Computed values

| formula | system | functional | total spin magnetic moment of the cell [μ_B] | highest spin magnetic moment among all atomic sites [μ_B] |
|---|---|---|---|---|
| monoclinic aluminium niobate | P_{O} center (site 1 of 4), 1 in every 32 substituted | r²SCAN | 1 | 0.424 |